Computed values

## a-SiO2 terminated by OH at an areal density of 4.1 nm⁻², band of the symmetric C-H stretch of CH2 bonded to two C (2 modes per cell) at the reacting site after the step O-H* + SiMe3(NC4H8) → O-SiMe2(NC4H8)* + CH4, cell area 1.5 nm²
r2SCAN+rVV10 results
remark: not checked against measurements; one small patch, and a learned potential made the glass; the product may have lower forms
out-of-plane IR intensity per cell: 4.4 km/mol

## short-circuited Pt(111)/wurtzite Al0.67Sc0.33N(0001)/Pt(111) capacitor, 8 cation planes thick, ordered alloy with zigzag chains of the rarer cation, fcc Pt strained to fit the film, single domain, with In in place of all the outermost cations at its top interface
LDA on r2SCAN+rVV10 geometries results
remark: not checked against measurements; an interface reacted
energy difference between the two polarisation directions (upward minus downward): -1.57 J m⁻²

## Si(100)-(2×1), with one OH and one H on each dimer, and every OH on the same side of the row, after 3.4 exchanges per nm² of OH for Cl, one impact of a neutral 25 eV Ar atom, incident along the normal, on a line that passes 1.39 Å from Cl 1.9 Å above the top and 1.74 Å from Si 0.1 Å below the top, slab at 0 K, at the moment of the greatest force on the projectile
HSE06 on r2SCAN geometries results
remark: not checked against measurements; one trajectory, not a mean
potential energy referenced to the undisturbed surface and a distant projectile: 6.30 eV

## 4H-SiC (P63mc), Pd on Si's site, 4H polytype, charge -2, spin 1, on the hexagonal site of Si, about C3v symmetry, nucleus: Pd with 4 C at 2.09 to 2.14 Å, part of the defect and with the most spin
DD-PBE0 on HSE06 geometries results
remark: the ground state is unsure
local spin population from Voronoi analysis: 0.732 electrons

## the reaction Ti(N(CH3)2)2Cl2* → Ti(CH3NCH2)(N(CH3)2)Cl2* + H* on Si-terminated C54-TiSi2(111) precovered with 13.9 H per nm², 1.36 nm² cell
rev-vdW-DF2 results
remark: this method missed its lab check on clean surfaces' barriers; the surface itself rearranges; may include a further rebuilding of the surface
barrier height from the adsorbed reactant to the transition state: 1.41 eV
energy of the activated complex relative to the reactant in the gas phase: 0.75 eV

## monoclinic-phase HfO2(010) between two Pt(111) electrodes, added F atom (bonded to 2 Hf at 2.13 Å and 1 Pt at 2.24 Å; 1.9 Å into the monoclinic HfO2(010) from the electrode's outer plane) at interstitial F (1.9 Å into the monoclinic HfO2(010) from the electrode's outer plane) in a stack
r2SCAN ΔSCF results
remark: atoms' shifts narrowly missed their lab check; one small model of the interface; the oxide's binding energies are probably too high
F 1s core-electron binding energy (CEBE) from the Fermi level, with one-line calibration to experiment: 684.78 eV

## reaction Ru(C6H6)(tmm)* → Ru(tmm)* + C6H6* on Ru(0001) precovered with 10.1 H per nm², 1.59 nm² cell, tmm: trimethylenemethane
harmonic transition-state theory on optB88-vdW//rev-vdW-DF2 results
remark: the same calculation in rev-vdW-DF2 missed its lab check on clean surfaces' barriers; the search may have missed a lower arrangement of the layer; any barrier to entering the layer is left out; DFT didn't follow the whole path; may be too fast, as any rise to the separated fragments isn't counted
base-10 logarithm of the reaction probability per incident gas molecule at 300 °C, if not blocked by the layer: -0.7

## bare (110) surface of InAs, etch step CH3Cl(g) → CH3 (on 1 As) + Cl (on 1 In) (CH3Cl breaking its C-Cl bond), 1.57 nm² surface cell
r2SCAN+rVV10 results
remark: not checked against measurements
adsorption energy ΔE_ads of the unreacted species (more negative = more strongly bound): -0.54 eV
ΔE (separated reactants → product): -1.47 eV

## RuO2 (ruthenia) (P42/mnm, No. 136), rutile-type structure, uniaxial tension along [100], other stresses relaxed
DFT (r2SCAN) results
remark: run without spin, though a magnetic state lies lower at the highest stress; past the first instability in r2SCAN
strain perpendicular to both the pulling direction and [010] at 17.5% axial extension: -1.5 %
strain perpendicular to both the pulling direction and [010] at 20% axial extension: -1.8 %
strain perpendicular to both the pulling direction and [010] at 22.5% axial extension: -2.0 %
strain perpendicular to both the pulling direction and [010] at 25% axial extension: -2.1 %
strain perpendicular to both the pulling direction and [010] at 27.5% axial extension: -2.2 %
strain perpendicular to both the pulling direction and [010] at 30% axial extension: -2.2 %

## TiB2 (titanium diboride) (P6/mmm, No. 191), Cd_i migration
RPBE on r2SCAN geometries results
remark: not checked against measurements; may not be converged with the cell's size
highest saddle-point energy along the Cd diffusion path relative to bulk Cd: 15.40 eV

## TaSi2 (tantalum disilicide) (P6222, No. 180), point defect Cd_Si
RPBE on r2SCAN geometries results
remark: not checked against measurements
dissolution energy of Cd with elemental bulk Cd and Si as reference states: 2.14 eV

## S replacing Si at the NiSi2(111)/α-quartz SiO2(0001) coincidence interface (Si-terminated NiSi2, O-terminated SiO2), lowest-energy site, one solute atom per 0.88 nm², 7:4 surface unit cell match, twist angle 19.1°, SiO2 strain 2.4% and 2.4%
DFT (r2SCAN) results
remark: an idealized interface, with no sites tried inside the SiO2; the partner has distorted
nearest Si neighbour distance from the S solute: 2.19 angstrom
nearest Ni neighbour distance from the S solute: 2.25 angstrom
nearest O neighbour distance from the S solute: 2.87 angstrom
net Bader charge of the S solute: -1.25 e
site volume of the S solute from Voronoi tessellation: 20.0 Å³

## β-Si3N4(10-10) with 4.5 NH2 and 4.5 NH per nm², band of the scissor of NH2 bonded to Si (6 modes per cell) at the reacting site before the step N-H* + HfCl4 → N-HfCl3* + HCl, 1.3 nm² cell
r2SCAN+rVV10 results
remark: not checked against measurements
out-of-plane IR intensity per cell: 130 km/mol

## gaseous SnF2, name: tin difluoride
G0W0@ωB97X-D3(BJ)//ωB97X-D3(BJ) results
remark: not checked against measurements
vertical ionization energy from occupied level 2 (counted from the HOMO, degenerate levels as one): 13.8 eV
vertical ionization energy from occupied level 3 (counted from the HOMO, degenerate levels as one): 14.4 eV
vertical ionization energy from occupied level 4 (counted from the HOMO, degenerate levels as one): 14.9 eV
vertical ionization energy from occupied level 5 (counted from the HOMO, degenerate levels as one): 17.2 eV
vertical ionization energy from occupied level 6 (counted from the HOMO, degenerate levels as one): 35.0 eV

## wet chemical oxidation of the Si-Ge bond in SiGe (cluster model Si(GeH3)(OH)2-GeH3) by HO2⁻ in water, multistep oxidation in 1 M etchant with 2 extra explicit solvent waters
ωB97M-V/SMD//B3LYP-D4 results
remark: this method missed its lab check
complexation free energy at 25 °C (reactant complex minus separated reactants): -4.8 kJ mol⁻¹
free energy of the adduct intermediate relative to the isolated reactants at 25 °C: -6.4 kJ mol⁻¹
ΔG(isolated reactants → TS2) at 25 °C (Ge-O formation, Si-Ge and O-O cleavage and H transfer in TS2): 14.5 kJ mol⁻¹
Gibbs energy ΔG of the post-reactive complex relative to the reactants at infinite separation (25 °C): -472.8 kJ mol⁻¹

## Zr adatom at a close-packed Mo(110) step
transition-state theory on PBEsol with r2SCAN+rVV10's prefactor results
remark: the same calculation in r2SCAN+rVV10 missed its lab check on barriers
terrace hopping rate per path at 25 °C: 1.9e+07 s⁻¹
terrace hopping rate per path at 100 °C: 1.9e+08 s⁻¹
terrace hopping rate per path at 250 °C: 2.5e+09 s⁻¹
terrace hopping rate per path at 400 °C: 1.1e+10 s⁻¹

## reaction 2 Ni(EtCp)2(g) + 3 Al(CH3)3(g) → Ni2Al3(s) + 4 cyclo[C(CHCH3)CHCHCHCH](g) + 5/4 C2H4(g) + 13/2 CH4(g)
rev-vdW-DF2 results
remark: this method missed its lab check, putting depositions too far uphill
ΔEel for the reaction: -3.34 eV
reaction free energy at 200 °C with each gas at 1 bar: -7.07 eV
reaction free energy at 300 °C with each gas at 1 bar: -7.80 eV
reaction free energy at 400 °C with each gas at 1 bar: -8.51 eV

## bare Cu2O(111), etch step *Cu + *OH + HBr(g) → *Cu-Br + H2O(g) (HBr turning OH into H2O; once the site has reacted with 1 HBr), 1.24 nm² cell
r2SCAN+rVV10 results
remark: not checked against measurements; a barrierless path may exist; a higher saddle may lie on the way; the saddle covers only a later part of the step; the saddle covers only part of the step; the surface is metastable, as it has a lower form
ΔE‡_rev (adsorbed products → TS): 1.57 eV

## slab of hexagonal wurtzite AlN(0001) in contact on both sides with the (0001) surface of short-circuited ruthenium electrodes, 8 cation planes thick, hcp Ru strained to fit the film, abrupt single-domain model, with 1/3 N added for each outermost cation at its top interface, polarized away from the top interface
PBEsol on r2SCAN+rVV10 geometries results
remark: not checked against measurements; includes any change in the interface's reconstruction
energy change on adding nitrogen to the stoichiometric interface from N2 at 0 K, no correction applied: 0.51 eV per N added

## Si0.5Ge0.5(100) with OH and H coadsorbed at the Si and Ge sites, respectively, of every dimer, on alternate sides of the row, surface Ge atom (bonded to H, Si and Ge, and to N of the adsorbate; 1.6 Å below the adsorbate-free surface's top heavy atom) beside reacted NF3 (split into F2N (on Ge) and F (on Si)), adsorbed at an areal density of 0.82/nm²
r2SCAN on r2SCAN+rVV10 geometries results
remark: one random arrangement of the alloy; other products may be lower
net Bader charge of the germanium atom in the ground state: 0.59 e
final-state partial charge on Ge from Bader analysis, including the charge of the core hole: 0.35 e

## wurtzite ZnO (P63mc), N on O's site next to S on O's site, charge +2, spin 1/2, about C1 symmetry, nucleus: S with 1 N at 1.67 Å and 3 Zn at 2.33 to 2.38 Å, part of the defect, 1.67 Å from the atom with the most spin
r2SCAN on HSE06 geometries results
quadrupole coupling constant (QCC) eQV_zz/h for sulfur-33: 29.1 MHz
local spin population from Voronoi analysis: 0.311 electrons

## zincblende gallium monoarsenide, point defect B_i, charge state +1
PBEsol (partly with r2SCAN force constants) + T-matrix results
remark: not checked against measurements; the defect's scattering is probably a little low; a charged defect's resonance can depend on the cell's size; from a small supercell, whose images affect the defect strongly
lowest resonant phonon-scattering frequency, sharp or broad, from the scattering phase shifts: 1.5 THz

## hexagonal gallium mononitride, point defect Mo_i, charge +4, atom: Ga with 4 N at 1.84 to 2.13 Å, 1 Mo at 2.44 Å and 3 Ga at 2.59 to 2.69 Å, 2.4 Å from the defect
DFT (r2SCAN) results
net Bader charge on Ga in the ground state: 1.50 e
shift in the QTAIM atomic charge of Ga from its value in the defect-free crystal: -0.11 e

## pristine Al(111), ordered monolayer of the thiol C6HF5S (R-SH → RS* + ½ H2, R = pentafluorophenyl), molecules packed at 4.15 per nm², 2 to a cell
rev-vdW-DF2 results
remark: not checked against measurements
WF of the uncoated surface: 4.23 eV